Computed values

Q: What does r2SCAN on r2SCAN+rVV10 geometries give for Fe in place of Ti paired with a vacancy of O at the 180° domain wall on (110) in tetragonal PbTiO3 (with a and b clamped to SrTiO3, charge +1, defect at (0.5, 0.5, 0.5) and (0.5, 0.5, 0) of the non-polar parent's cell, one defect per 91 Å² of wall) (remark: not checked against measurements; uncorrected for its images' field, which can attract the wall)?
A: The size of its energy difference between the two domains is 0.322 eV.

Q: What does PBEsol on HSE06 geometries give for Al on Hf's site next to F on O's site in HfZrO4 (Pc) (polar orthorhombic phase, Hf and Zr in alternate (001) planes, charge +1, spin 1/2, on the O site with 2 Hf and 1 Zr at a mean 2.11 Å, about C1 symmetry, nucleus: Al with 5 O at 1.84 to 1.96 Å, part of the defect, 1.96 Å from the atom with the most spin) (remark: a lower, rearranged state exists; the isotropic part lacks core polarization)?
A: The isotropic ²⁷Al hyperfine coupling a is -22.8 MHz and the axial ²⁷Al hyperfine coupling b (A∥ = a + 2b) is 0.69 MHz.

Q: What does TASK give for V_C near the interface in SiO2/4H-SiC model 3, with SiO2 on both polar faces (C-terminated (000-1) 4H-SiC/SiO2 interface 2, site 3.2 Å from it on the 4H-SiC side, bonded to 4 Si) (remark: one site in one model; a metastable level in HSE06; the carrier is trapped on other atoms nearby; involves a charge that breaks a bond of the interface's own; the same calculation in HSE06 missed its lab check)?
A: The transition level above valence band of 4H-SiC (-1/-2) is 2.20 eV.

Q: What does HSE06 give for the Zr_Si–Zr_Si center in alpha-quartz silica (P3221, #154) (charge -1, spin 1/2, about C1 symmetry, nucleus: O with 2 Si at 1.61 to 1.62 Å, 3.58 Å from the atom with the most spin) (remark: a lower, rearranged state exists)?
A: The isotropic ¹⁷O hyperfine coupling a is -12.2 MHz, the axial ¹⁷O hyperfine coupling b (A∥ = a + 2b) is -0.91 MHz, the quadrupole coupling eQVzz/h of ¹⁷O is -5.23 MHz, the field-gradient asymmetry η is 0.28, the net spin on the atom (in its Voronoi cell) is 0.021 electrons and the net s spin on the atom (in its PAW sphere) is 0.001 electrons.

Task: estimate the r2SCAN+rVV10 on rev-vdW-DF2 geometries result for an ordered monolayer of the aminosilane C16H34F3NSi (O-H* + R-SiMe2(NMe2) → O-SiMe2R* + HNMe2, R = 12,12,12-trifluorododecyl) on hexagonal 4H-SiC(0001) with one OH per top-layer Si (surface density 2.04 molecules per nm², 1 in each cell) (remark: this kind of calculation missed its lab check; on the hexagonally stacked one of this polytype's two terraces; such changes were mostly too negative; the uncoated slab has two close forms, which differ in work function; the reference surface relaxed to a lower form).
Answer: change in work function on coating (the step in the vacuum level, with no band bending) 0.68 eV

Task: estimate the r2SCAN on HSE06 geometries result for the O_i–Hf_Al center in α-alumina (R-3c, #167) (charge 0, spin 1/2, about C1 symmetry, nucleus: O with 3 Al at 1.79 to 1.99 Å and 1 Hf at 2.00 Å, 3.77 Å from the atom with the most spin) (remark: this charge is never the stable one; in a test radical the isotropic part was over 25% off the all-electron value).
Answer: isotropic ¹⁷O hyperfine coupling a -11.9 MHz and axial ¹⁷O hyperfine coupling b (A∥ = a + 2b) -7.32 MHz

Task: estimate the rev-vdW-DF2 result for an ordered monolayer of the thiol C7H8S (R-SH → RS* + ½ H2, R = benzyl) on clean Rh(111) (remark: this kind of calculation missed its lab check).
Answer: packing density with the lowest energy per molecule (out of 3.22, 4.02 and 4.6) 3.22 molecules/nm²

Q: What does r2SCAN+rVV10 give for a single Mg adatom on bare InP(110) (remark: this method missed its lab check on barriers; the adatom is metastable, as it's lower once it enters or rearranges the surface; the program warned about an electronic state)?
A: The hopping diffusion barrier in the second easiest direction is 1.271 eV.

Q: What does PBEsol on HSE06 geometries give for Ir on Zr's site in monoclinic ZrO2 (P21/c) (charge 0, spin 1/2, about C1 symmetry, nucleus: Zr with 7 O at 2.06 to 2.32 Å, 3.36 Å from the atom with the most spin) (remark: not checked against measurements)?
A: The quadrupole coupling eQVzz/h of ⁹¹Zr is -24.9 MHz.

Q: What does PBEsol on HSE06 geometries give for the O_i–S_Ge center in diamond-cubic germanium (Fd-3m, #227) (at the measured lattice, charge +1, spin 1/2, about C1 symmetry, nucleus: S with 3 Ge at 2.34 to 2.47 Å, part of the defect, 2.88 Å from the atom with the most spin) (remark: the isotropic part lacks core polarization)?
A: The isotropic ³³S hyperfine coupling a is 149 MHz and the axial ³³S hyperfine coupling b (A∥ = a + 2b) is 2.79 MHz.

Task: estimate the r2SCAN+rVV10//rev-vdW-DF2 result for AlHI* → AlI* + H* on Al/Cu-terminated θ-CuAl2(101) (remark: this method puts whole depositions too far uphill).
Answer: reaction energy (each species adsorbed separately) -0.35 eV

Task: estimate the r2SCAN+rVV10 result for the band of the antisymmetric Ga-C stretch of CH2 bonded to C and Ga (one mode per cell) at the reacting site after the step O-H* + GaEt3 → O-GaEt2* + C2H6 on hydroxylated monoclinic HfO2(-111), with 2.3 terminal OH and 2.3 bridging OH per nm² (1.3 nm² cell) (remark: the product may have lower forms).
Answer: mean length of the stretching bonds 1.976 Å and Cartesian force constant between the bond's two atoms (along the bond) 11.2 eV/Å²

Task: estimate the HSE06 on r2SCAN geometries result for an O atom (bonded to 1 In and 2 Zn; to 1 In and 3 Zn without the defect; 3.52 Å from the defect) at an O vacancy (charge +2; the missing O was bonded to 1 In and 3 Zn; nearest metals Zn at 2.2 Å, In at 2.3 Å, Zn at 2.3 Å, Zn at 2.5 Å and Zn at 3.3 Å) in amorphous In-Zn oxide (In:Zn = 1:5) (remark: such values missed their lab check; a learned potential made the glass).
Answer: quadrupole coupling C_Q of ¹⁷O -5.90 MHz

Task: estimate the harmonic transition-state theory on RPBE//rev-vdW-DF2 result for the reaction Ru(tmm)(CO)3* → Ru(CO)3* + tmm* on Al-terminated RuAl(100) precovered with 14.9 Al per nm² (1.61 nm² cell, tmm: trimethylenemethane) (remark: the surface itself rearranges; an adsorbed state may be short-lived; the barrier may be far too high, as the path may not begin at the reactant's lowest pose; the layer is metastable; the path may rise further; only an estimate, as no saddle converged; may be too fast, as any rise to the separated fragments isn't counted; the reactant is unbound in this method, so this means little).
Answer: log10 of the forward rate constant in s⁻¹ (200 °C) 5.7, log10 of the forward rate constant in s⁻¹ (300 °C) 7.0 and log10 of the forward rate constant in s⁻¹ (400 °C) 8.0

Task: estimate the TASK on r2SCAN geometries result for bulk AlP (F-43m) in which 3.12% of the aluminum sites are occupied by carbon (impurity density 7.6×10²⁰ cm⁻³) (periodically doped with neutral impurities, r2SCAN cell parameters from before doping, excluding SOC) (remark: not checked against measurements).
Answer: shift of the valence band edge on doping (aligned at the host's cores) 0.046 eV, spectral weight kept by the valence band edge 97 %, share of the valence band edge on C 0.4 %, spin splitting of the valence band edge (minority minus majority) 0.018 eV, shift of the conduction band edge on doping (aligned at the host's cores) 0.000 eV and spectral weight kept by the conduction band edge 93 %

Task: estimate the RPBE on r2SCAN+rVV10 geometries result for ferroelectric orthorhombic (Pca2_1) Hf0.5Zr0.5O2(111) sandwiched between short-circuited Ir(111) electrodes (6 cation planes thick, ordered alloy, fcc Ir strained to fit the film, abrupt single-domain model, polarization counted from cubic fluorite, with 1/2 O added for each outermost cation at its top interface, polarized toward the top interface) (remark: not checked against measurements).
Answer: out-of-plane electric field in the film (negative if it opposes the polarization) 2.7 MV/cm

Q: What does harmonic transition-state theory on optB88-vdW//rev-vdW-DF2 give for the reaction Al(C2H5)(Cp)* → Al(C2H5)* + (Cp)* on Al/Ir-terminated IrAl(110) (remark: the same calculation in rev-vdW-DF2 missed its lab check on barriers; an adsorbate's ring lies on the surface, and has nearly left its metal; the barrier may be too low, as DFT didn't follow the whole path)?
A: The log10 of the forward rate constant in s⁻¹ (200 °C) is 0.7, the log10 of the forward rate constant in s⁻¹ (300 °C) is 3.0 and the log10 of the forward rate constant in s⁻¹ (400 °C) is 4.5.

Q: What does r2SCAN give for the Li_i–Be_Ga center in monoclinic gallium oxide (Ga site (4 × O, 1.84–1.87 Å), q = 0)?
A: The Bader charge of Ga (mean over 2 atoms 3.6 Å from the defect's centre) is 1.99 e, the Bader charge of O (one atom 3.8 Å from the defect's centre) is -1.31 e, the Bader charge of Ga (mean over 3 atoms 3.8 Å from the defect's centre) is 1.90 e, the Bader charge of Ga (mean over 2 atoms 3.9 Å from the defect's centre) is 1.99 e and the Bader charge of O (one atom 4.6 Å from the defect's centre) is -1.30 e.

Task: estimate the r2SCAN on PBEsol geometries result for Ru48Si12N40 (amorphous) (prepared by the melt-quenching technique) (remark: some light atoms bonded to each other; not fully relaxed; a learned potential made the glass).
Answer: density of states at the Fermi level 0.52 states/(eV atom)

Task: estimate the harmonic transition-state theory on r2SCAN+rVV10//rev-vdW-DF2 result for the reaction Mo(HN(CH3)2)(N(CH3)2)3N* → Mo(N(CH3)2)3N* + HN(CH3)2* on Mo/N-terminated β-Mo2N(001) (remark: the same calculation in rev-vdW-DF2 missed its lab check on barriers; only an estimate, as no saddle converged).
Answer: log10 of the forward rate constant in s⁻¹ (200 °C) 4.9, log10 of the forward rate constant in s⁻¹ (300 °C) 6.7, log10 of the forward rate constant in s⁻¹ (400 °C) 7.9 and log10 of the backward rate constant in s⁻¹ (300 °C, per site at unit coverages) -7.9

Task: estimate the PBEsol ΔSCF on HSE06 geometries result for a Ga atom (bonded to 4 O at 1.91 to 2.08 Å and 1 N at 2.04 Å; bonded to the added N; 1.0 Å into the amorphous In3GaZn2O8 from the interface) at an O vacancy with added N (charge +1; 0.1 Å into the amorphous In3GaZn2O8 from the interface) in a stack of amorphous In3GaZn2O8 with an amorphous Al2O3 overlayer (remark: atoms' shifts narrowly missed their lab check; one small model of the interface).
Answer: core-level Ga 2p binding-energy shift (relative to the same atom without the defect) 0.15 eV, initial-state part of the Ga 2p shift (relative to the same atom without the defect) 0.28 eV and final-state (screening) part of the Ga 2p shift (relative to the same atom without the defect) -0.13 eV

Q: What does harmonic transition-state theory on optB88-vdW//rev-vdW-DF2 give for the formation of SiBr* and I* from adsorbed SiBrI on (010)-oriented ScSi with Sc/Si surface termination (Miller indices for c < a < b) (remark: the same calculation in rev-vdW-DF2 missed its lab check on barriers; an adsorbate has partly split; no saddle was found on the path; further bonds break past the saddle)?
A: The log10 of the backward rate constant in s⁻¹ (300 °C, per site at unit coverages) is -2.8.

Q: What does r2SCAN+rVV10 on rescaled rev-vdW-DF2 geometries give for one niobium atom incorporated substitutionally on the silicon sublattice of TiSi2 (C54 phase) 4.6 Å below the Si/Ti-terminated (131) surface (a < b < c setting) (remark: the same calculation in rev-vdW-DF2 missed its lab check on pure metals)?
A: The substitution energy (Nb taken from solid Nb, Si returned to solid Si) is 1.48 eV.

Q: What does r2SCAN give for an O atom (bonded to 3 Ga; 3.27 Å from the defect) at an O vacancy holding one H (charge +1; as H on metal; the missing O was bonded to 1 In and 2 Ga; nearest metals Ga at 1.7 Å, Ga at 1.8 Å, In at 2.6 Å, Ga at 3.3 Å and In at 3.7 Å) in indium gallium oxide (amorphous, 1 In per 5 Ga) (remark: not checked against measurements; a learned potential made the glass; without the cell's charged background, about 0.2 eV higher per unit of positive charge; with the core hole its sign may differ)?
A: The initial-state O 1s binding-energy shift (relative to its element's mean in the defect-free film) is -0.04 eV and the initial-state O 1s binding-energy shift (relative to the same atom without the defect) is 0.13 eV.

Task: estimate the rev-vdW-DF2//r2SCAN+rVV10 result for the etch step (*Si)2(*SiH)Si(OCH3) + HCl(g) → (*Si)2SiCl(OCH3) + *SiH2 (HCl breaking the Si-Si dimer bond) on H/Si(100)-(2×1) with H-Si-Si-H dimers (lateral cell size: 1.18 nm²) (remark: not checked against measurements).
Answer: adsorption energy before reaction (negative if bound) -0.37 eV and reaction energy (from the separated reactants to the product) -0.94 eV

Q: What does r2SCAN give for the V_C–B complex in vanadium carbide (VC) (Fm-3m, #225) (B in 6-fold V coordination) (remark: run without spin, though r2SCAN would give the crystal moments)?
A: The vibrational energy ħω of B in the fixed host (lowest of three modes) is 80 meV, the vibrational energy ħω of B in the fixed host (middle of three modes) is 80 meV and the vibrational energy ħω of B in the fixed host (highest of three modes) is 80 meV.

Task: estimate the LC-ωPBE-D3(BJ)/SMD//B3LYP-D4 result for Ge–Ge bond scission in Ge(OH)3-GeH3 (Ge cluster model) by aqueous OH⁻ in the presence of N(CH3)4⁺ (explicit solvation by 3 extra waters, 1 molar etchant in preassociated form, associative channel) (remark: this method missed its lab check).
Answer: Gibbs energy of the reactant complex relative to the separated reactants (25 °C) 10.7 kJ/mol, Gibbs energy of the first transition state relative to the separated reactants (Ge-O forms, 25 °C) 34.6 kJ/mol, Gibbs energy of the first intermediate relative to the separated reactants (adduct, 25 °C) 17.2 kJ/mol, Gibbs energy of the second transition state relative to the separated reactants (Ge-Ge breaks, 25 °C) 70.2 kJ/mol, Gibbs energy of the second intermediate relative to the separated reactants (with the bond broken and a new group on the center, 25 °C) 65.4 kJ/mol and Gibbs energy of the third transition state relative to the separated reactants (H transfer, 25 °C) 78.1 kJ/mol

Q: What does ωB97M-V/SMD//B3LYP-D4 with no outer waters give for aqueous [Pb(C4H3O6)(H2O)]⁻ (distorted seesaw, singlet, ligand bound by 1 alcohol O, 1 alcohol OH and 1 carboxyl O, protonated at coordinated alcohol O; ligand, in any protonation state: L-tartrate)?
A: The intrinsic atomic orbital charge on Pb is 1.28 e, the intrinsic atomic orbital charge on the L-tartrate ligand is -2.31 e, the intrinsic atomic orbital charge on the water ligand is 0.03 e and the intrinsic atomic orbital charge on the most positive H is 0.412 e.

Q: What does r2SCAN give for a Ga atom (bonded to 4 O; 2.02 Å from the defect) at an O vacancy (charge +2; the missing O was bonded to 3 Ga; nearest metals Ga at 1.5 Å, Ga at 2.0 Å, Ga at 2.8 Å, Ga at 3.0 Å and Ga at 3.4 Å) in gallium zinc oxide (amorphous, 5 Ga per 1 Zn) (remark: such values missed their lab check; a learned potential made the glass)?
A: The quadrupole coupling C_Q of ⁷¹Ga is 24.3 MHz and the field-gradient asymmetry η is 0.47.

Q: What does HSE06 give for Zn_Hf point defect close to the interface of amorphous HfO2 on amorphous InGaZnO4 (2.6 Å from interface 2 in a-HfO2, coordinated by 6 O) (remark: one site in one model)?
A: The net spin moment (charge state +1) is 1 μB, the length of the Zn atom's shortest bond, to O (charge state +1) is 1.880 Å, the intrinsic atomic orbital (IAO) charge of the Zn atom (charge state +1) is 1.52 e and the largest Hirshfeld spin of one atom, on O (charge state +1) is 0.48 μB.

Q: What does r2SCAN give for the C54 TiSi2(001)/TiN(111) (N-terminated) coincidence interface with Cl at a substitutional Si site (replacing Si 2.8 Å from the interface plane, one solute atom every 1.38 nm², surface cells coinciding 7:19, rotation angle 4.2°, TiN strained -3.1%/-3.6%, a-shortest, c-longest axis setting) (remark: not checked against measurements; an idealized interface, with no sites tried inside the TiN; may depend strongly on the coverage)?
A: The segregation energy from a substitutional site in bulk TiSi2 (negative if bound) is -1.17 eV.

Task: estimate the HSE06 on r2SCAN geometries result for an In atom (bonded to 5 O; 3.15 Å from the defect) at an O vacancy (charge +2; the missing O was bonded to 4 In; nearest metals In at 2.0 Å, In at 2.3 Å, In at 2.5 Å, In at 2.6 Å and In at 3.1 Å) in amorphous indium gallium zinc oxide with an atomic ratio of In:Ga:Zn = 4:1:1 (remark: such values missed their lab check, which had only other elements; a learned potential made the glass; includes a lasting rearrangement of the glass).
Answer: quadrupole coupling C_Q of ¹¹⁵In 367 MHz